DFT results

| Crystal | Symmetry | Theory | Remark | ω_max(Γ) [cm^-1] |
|---|---|---|---|---|
| Ni₃Pd | I4/mmm, tetragonal | DFT-PBEsol | without LO-TO splitting | 277 |